DFT results

Within MS-PBEl, a sheet of zinc indium selenide (ZnIn2Se4) (remark: doubtful) is found to have a work function φ of 6.28 eV.